Calculated properties

Compound & Symmetry & System & Method & Remark & Result \\
\hline
tetragonal Zr$_{5}$Co$_{2}$Ga & #140 & - & HSEsol & - & density of states within about 0.4 eV of the Fermi level 0.709 states/eV per atom \\
L21 Co$_{2}$MnGa & - & Si-on-Ga substitution, 1 out of 8 & GAM & - & density of states within about 0.4 eV of the Fermi level 0.849 states/eV per atom; spin polarisation near the Fermi level -9.68 %; net spin moment of the cell 38.22 μB; largest spin moment on one atom 3.211 μB \\
hexagonal LaPdSi & #194 & - & r2SCAN & - & density of states within about 0.4 eV of the Fermi level 0.719 states/eV per atom \\
TaNb2Ge6 & C222 & - & r2SCAN & - & density of states within about 0.4 eV of the Fermi level 0.324 states/eV per atom \\
orthorhombic MgPrPtIn$_{3}$ & #51 & - & r2SCAN & - & density of states within about 0.4 eV of the Fermi level 0.595 states/eV per atom; spin polarisation near the Fermi level 69.73 %; largest spin moment on one atom 2.173 μB \\
orthorhombic AuCl$_{2}$ & #64 & - & vdW-DF3-opt2 & - & density of states within about 0.4 eV of the Fermi level 0.510 states/eV per atom \\
trigonal Pd$_{2}$BiTe$_{3}$ & #164 & P-on-Te substitution, 1 out of 18 & HSE06 & - & density of states within about 0.4 eV of the Fermi level 0.394 states/eV per atom \\
WMoSi4C6 & P3m1 & - & r2SCAN & - & density of states within about 0.4 eV of the Fermi level 0.291 states/eV per atom \\
VNi2Al3 & P4/mmm & neutral Al vacancy (14-fold site), 24-atom cell & LDA & - & density of states within about 0.4 eV of the Fermi level 0.595 states/eV per atom \\
tetragonal BaAuAl$_{6}$ & #123 & Ga-on-Al substitution (5-fold site), 1 out of 24 & PBEsol & - & density of states within about 0.4 eV of the Fermi level 0.254 states/eV per atom \\
trigonal V$_{2}$SnO$_{6}$ & #162 & neutral native Sn interstitial, periodic cell with 27 atoms & HSE06 & - & density of states within about 0.4 eV of the Fermi level 0.126 states/eV per atom; spin polarisation near the Fermi level 99.99 %; net spin moment of the cell 10 μB; largest spin moment on one atom 1.324 μB \\
tetragonal Hf$_{4}$ZrCu & #123 & - & SOGGA & - & density of states within about 0.4 eV of the Fermi level 1.067 states/eV per atom \\
tetragonal Hf$_{5}$Se$_{4}$ & #87 & neutral Hf vacancy (13-fold site), periodic cell with 27 atoms & LDA & - & density of states within about 0.4 eV of the Fermi level 0.580 states/eV per atom \\
CoNi2InSb & P-6m2 & Cd substituting for In, 1 in 6 & r2SCAN & - & density of states within about 0.4 eV of the Fermi level 0.783 states/eV per atom \\
tetragonal Y$_{2}$CoNiB$_{2}$N$_{2}$ & #115 & neutral Y vacancy, periodic cell with 32 atoms & HSE06 & - & density of states within about 0.4 eV of the Fermi level 0.151 states/eV per atom \\
Au5Sn & R32 & Ga substituting for Au (next to 9 Au and 3 Sn), 1 in 20 & HSE06 & doubtful & density of states within about 0.4 eV of the Fermi level 0.222 states/eV per atom \\